Simulation summary

gaseous Zr(NCO)(NMe2)3⁺, doublet, cation of: tris(dimethylamido)(isocyanato)zirconium by ωB97X-D3(BJ) -> lowest Hirshfeld group spin population among the N(CH3)2 ligands 0.02, highest Hirshfeld spin population of any NMe2 group 0.91